Compound; Space group; Case; Method; Result
CoAu2CuSn4; P3m1; neutral Cu on the Au site (Cu_Au) (next to 1 Au, 1 Cu and 6 Sn), 32-atom cell; hybrid DFT (HSE06); density of states within about 0.4 eV of the Fermi level 0.340 states/eV per atom
(0001) Mg2Ga surface; P6_3/mmc; 21.6 Å film; MS2; surface energy 0.63 J/m²
CdZn3Sn2O8; R-3m; neutral Li at an interstitial site (Li_i), 28-atom cell; WC; calculated gap between filled and empty levels 0.000 eV
La3Rh18Ga2Si10; C2; far pair; BLYP; density of states within about 0.4 eV of the Fermi level 0.388 states/eV per atom
NaLiZnSe2; C2/m; (010) surface, 8.1 Å film; hybrid DFT (HSE06); "mean distance to the nearest neighbour 2.489 Å; distance between the film's outermost nuclei 6.679 Å; shortest distance between two atoms 2.347 Å"
Rb2TiF5; Immm; -; r2SCAN+D3(BJ)-ATM; volume 18.5 Å³ per atom
(11-20) SrCaAu2Ga2 surface; P-3m1; 6.8 Å film; DFT (r2SCAN); density of states within about 0.2 eV of the Fermi level 0.726 states/eV per atom
(110) Ca5PdAg4 surface; P4/mmm; 10.2 Å film; DFT (PBEsol); density of states within about 0.2 eV of the Fermi level 0.573 states/eV per atom
HfPtNi4; F-43m; Cu substituting for Pt, 1 in 4; PBEsol+DMFT; "largest lasting moment of a d shell in the paramagnet 0.141 μB; largest instantaneous moment of a d shell 1.024 μB"
gamma-TiCu; -; Li-on-Cu substitution (Li_Cu), 1 in 16; DFT (PBEsol); density of states within about 0.4 eV of the Fermi level 0.605 states/eV per atom
Ti2W10AlCu3; Fmm2; -; SevenNet-0 (machine-learned potential); formation energy -0.08 eV per atom
(110) Sc3AgIn2 surface; P4/mmm; 4.7 Å film; rMS-RPBEl; calculated band gap 0.00 eV